Compound & System & Functional & Remark & Optical effective mass (undoped host with as many holes in rigid bands) [m_e] & Unscreened plasma energy (undoped host with as many holes in rigid bands) [eV] \\
\hline
In-doped Si3Ge (P-4m2, 1.56% of Ge sites substituted, 1.9×10²⁰ cm⁻³) & ordered alloy, neutral dopants in a periodic supercell, undoped r2SCAN lattice parameters, without SOC & TASK on r2SCAN geometries & the same calculation in HSE06 missed its lab check & 0.286 & 0.952 \\